DFT results

r²SCAN+rVV10 shifted to the HSE06 gap gives IrK2Br4F2 (No. 12) a refractive index at long wavelengths of 1.99, an electronic permittivity of 3.96, a refractive index at 589 nm of 2.91, a birefringence at long wavelengths of 0.438, a birefringence at 589 nm of 2.361 and an onset of direct absorption at 1 per μm of 1.98 eV.
DFT (r2SCAN) gives Mg5MnAg6 (Immm) a mean Bader basin volume (Mg) of 6.2 Å³, a mean Bader basin volume (Mn) of 14.5 Å³ and a mean Bader basin volume (Ag) of 28.0 Å³.
DFT (r2SCAN) predicts that La11Rh4In9 (Cmmm) has a mean Bader basin volume (La) of 24.6 Å³, a mean Bader basin volume (Rh) of 25.5 Å³ and a mean Bader basin volume (In) of 32.8 Å³.
r²SCAN+rVV10 shifted to the HSE06 gap predicts that Li2PdO6H6 (No. 147) has a refractive index at long wavelengths of 1.96, an electronic permittivity of 3.84, a refractive index at 589 nm of 2.02, a birefringence at long wavelengths of 0.005, a birefringence at 589 nm of 0.001 and a Abbe number of 20.